r2SCAN+rVV10 predicts that Ni2AlP (space group P2_1/c, no. 14) has a formation energy of -0.57 eV/atom.